Task: estimate the DFT-r2SCAN result for the neutral point defect V(Rb) in PbCdRb₂ in Cmcm, orthorhombic (32-atom supercell) (remark: doubtful: the moment doesn't fit the electron count, so bands are partly filled on this k-mesh).
Answer: net spin moment of the cell 0.750 μB and largest spin moment on one atom 0.138 μB

Task: estimate the DFT-PBEsol result for the point defect Zn(Fe) in AlFe₂Ge in Fm3̄m, cubic (substitution level 1/16) (remark: doubtful).
Answer: net spin moment of the cell 0.000 μB